Calculated properties

We ran HSE06 hybrid DFT on monoclinic BiRhSr (space group No. 11) (remark: doubtful: it includes the strain energy of another functional's geometry) and found that its formation energy per atom is -0.67 eV/atom. We ran HISS on the (010) surface of monoclinic Cd2OS (space group No. 8) (9.7 Å film) and found that its ionization potential is 6.75 eV. We ran HISS on the (010) surface of monoclinic HgCu2GeS3Se (space group No. 8) (7.8 Å film) and found that its computed minimum vertical band gap is 2.514 eV. We ran GGA-PBEsol on a vanadium dopant on an Ir site in cubic Ir3Cr (space group No. 221) (1 in 24) and found that its near-Fermi-level density of states (DOS, window half-width ≈ 0.4 eV) is 0.808 states/eV per atom, its spin polarization P close to the Fermi level is 30.51 %, its total magnetization of the cell is 9.001 Bohr magnetons and its largest local spin magnetic moment μ_spin is 1.640 Bohr magnetons. When the (11-20) surface of rhombohedral GaV2C (space group No. 166) (8.7 Å film) is calculated with GGA-PBEsol, the electron work function is 3.96 eV. We ran HSE06 hybrid DFT on the Pb_In defect (site 3 of 3) in tetragonal GaIn6YN8 (space group No. 111) (1 in 12) (remark: doubtful: it includes the strain energy of another functional's geometry) and found that its substitution energy is 2.14 eV. We ran M08-SO on CuAgCdSiS2Te2 (space group C2) and found that its computed bandgap is 2.85 eV. We ran GGA-PBEsol on Cs2Ni3S4 (space group P63/mmc) and found that its computed max. energy gap near E_F is 0.848 eV and its computed gap between the highest occupied and lowest unoccupied levels is 0.848 eV.